Computed values

rhombohedral Ti3N4 in R-3m was studied in HSE06, where its volume equals 9.8 Å³/atom.